{"compound": "Ni", "space_group": "Fm-3m", "system": "(311) surface, 11.4 Å film", "method": "LDA", "DOS near EF (about ±0.2 eV) [states/eV per atom]": 1.720, "spin polarization ratio near the Fermi energy [%]": -77.72, "largest local spin magnetic moment μ_spin [μB]": 0.691}
{"compound": "lithium iron arsenide (100) surface", "space_group": "P4/nmm", "system": "slab thickness = 5.7 Å", "method": "PBE", "remark": "doubtful", "DOS near EF (about ±0.2 eV) [states/eV per atom]": 0.617}
{"compound": "NiCoFe2 (110) surface", "space_group": "P4/mmm", "system": "slab thickness = 6.1 Å", "method": "PBEsol", "remark": "doubtful: the cells may differ in a second way, such as a distortion that only some of them made, so their differences needn't come from the stated change", "DOS near EF (about ±0.2 eV) [states/eV per atom]": 0.921, "spin polarization ratio near the Fermi energy [%]": -65.78}
{"compound": "Ir2Cu", "space_group": "I4/mcm", "system": "(101) surface, 5.3 Å film", "method": "PW91", "DOS near EF (about ±0.2 eV) [states/eV per atom]": 1.218}
{"compound": "L12 Zn3Ti", "method": "optB86b-vdW", "DOS near EF (about ±0.2 eV) [states/eV per atom]": 0.773, "mean Fermi velocity ⟨vF⟩ [10⁵ m/s]": 3.619}
{"compound": "vanadium disulfide", "space_group": "P-3m1", "system": "atomically thin sheet, number of layers: 2", "method": "PBE", "DOS near EF (about ±0.2 eV) [states/eV per atom]": 0.709}
{"compound": "rock-salt TaC", "space_group": "Fm-3m", "system": "(110) surface, 14.3 Å film", "method": "PBE", "DOS near EF (about ±0.2 eV) [states/eV per atom]": 0.377}
{"compound": "ScTaC2", "space_group": "R-3m", "system": "(11-20) surface, 4.8 Å film", "method": "PBEsol", "DOS near EF (about ±0.2 eV) [states/eV per atom]": 0.500}
{"compound": "Cu2Ni", "system": "(010) surface slab, thickness t ≈ 7 Å", "method": "PBEsol", "remark": "doubtful", "DOS near EF (about ±0.2 eV) [states/eV per atom]": 0.813}
{"compound": "Pt2V", "system": "(001) surface slab, thickness t ≈ 13 Å", "method": "PBEsol", "DOS near EF (about ±0.2 eV) [states/eV per atom]": 1.149}
{"compound": "molybdenum (001) surface", "system": "slab thickness = 9.5 Å", "method": "PBEsol", "DOS near EF (about ±0.2 eV) [states/eV per atom]": 0.984}
{"compound": "hcp zinc", "space_group": "P63/mmc", "method": "WC", "DOS near EF (about ±0.2 eV) [states/eV per atom]": 0.196, "mean Fermi velocity ⟨vF⟩ [10⁵ m/s]": 13.99}
{"compound": "AlAg (11-20) surface", "space_group": "R-3m", "system": "slab thickness = 8.7 Å", "method": "r2SCAN", "DOS near EF (about ±0.2 eV) [states/eV per atom]": 0.389}
{"compound": "MoTi3Si2C6 (100) surface", "space_group": "C2", "system": "slab thickness = 4.8 Å", "method": "r2SCAN", "DOS near EF (about ±0.2 eV) [states/eV per atom]": 0.269}
{"compound": "VScGe2Si2 (010) surface", "space_group": "Amm2", "system": "slab thickness = 7.3 Å", "method": "PBE", "DOS near EF (about ±0.2 eV) [states/eV per atom]": 0.771}
{"compound": "Ta2CS", "space_group": "R-3m", "system": "(11-20) surface, 11.3 Å film", "method": "r2SCAN", "DOS near EF (about ±0.2 eV) [states/eV per atom]": 0.455}
{"compound": "AgNi", "system": "(110) surface slab, roughly 8 Å in thickness, outermost Ag sites occupied by Au", "method": "PBE", "DOS near EF (about ±0.2 eV) [states/eV per atom]": 1.401, "spin polarization ratio near the Fermi energy [%]": -71.60, "largest local spin magnetic moment μ_spin [μB]": 0.481}
{"compound": "Th3Si2", "space_group": "P4/mbm", "method": "r2SCAN", "DOS near EF (about ±0.2 eV) [states/eV per atom]": 0.793}
{"compound": "CoTiSi", "space_group": "P-62m", "method": "PBEsol", "DOS near EF (about ±0.2 eV) [states/eV per atom]": 0.724}
{"compound": "HfWO4 (010) surface", "space_group": "Pmmm", "system": "slab thickness = 10.3 Å", "method": "PBEsol", "DOS near EF (about ±0.2 eV) [states/eV per atom]": 0.351}
{"compound": "fluorite-type LuH2", "space_group": "Fm-3m", "method": "revPBE+D3(BJ)", "DOS near EF (about ±0.2 eV) [states/eV per atom]": 0.194, "mean Fermi velocity ⟨vF⟩ [10⁵ m/s]": 7.179}
{"compound": "VPBr", "space_group": "P3m1", "method": "optB88-vdW", "DOS near EF (about ±0.2 eV) [states/eV per atom]": 0.724, "mean Fermi velocity ⟨vF⟩ [10⁵ m/s]": 1.581, "spin polarization ratio near the Fermi energy [%]": 97.07, "largest local spin magnetic moment μ_spin [μB]": 0.946}
{"compound": "CuCo2 (110) surface", "space_group": "I4/mmm", "system": "slab thickness = 5.4 Å", "method": "PBE", "DOS near EF (about ±0.2 eV) [states/eV per atom]": 0.923, "spin polarization ratio near the Fermi energy [%]": -64.87, "largest local spin magnetic moment μ_spin [μB]": 1.847}
{"compound": "anti-NiAs-type rhodium monoboride", "method": "PBE", "DOS near EF (about ±0.2 eV) [states/eV per atom]": 0.129}